According to G₀W₀@r2SCAN, with r2SCAN's spin-orbit correction, Mg3TeO6 (R-3) (wavelength: 213, thickness: 1200, diameter: 40, bias: 3, gap: G0W0, bands: semilocal) has a calculated band gap in the photodiode of 6.35 eV.
At the HSE06 level, ilmenite-type SnCaO3 shows a lattice thermal conductivity in its best direction at 300 K by the Boltzmann equation in HSE06 of 13.35 W/(m K).